HSE06 ΔSCF on r2SCAN geometries gives an O atom (neighbours Ga at 1.83 Å (which has 4 O), Ga at 1.92 Å (3 O), In at 2.18 Å (6 O); 3.03 Å from the defect) at an O vacancy holding one H (charge -1; as H on metal; the missing O was bonded to 2 Ga and 1 Zn; nearest metals Ga at 1.6 Å, Zn at 1.6 Å, Ga at 1.9 Å, Zn at 3.6 Å and Ga at 3.8 Å) in amorphous form of InGaZnO₄ (remark: not checked against measurements; a learned potential made the glass; metals trap two of the electrons, and in HSE06 such forms are almost never as stable as charge +1; includes a lasting rearrangement of the glass; without the cell's charged background, about 0.2 eV higher per unit of positive charge) an O 1s chemical shift in binding energy, referenced to the average of all O sites in the defect-free film of -0.15 eV.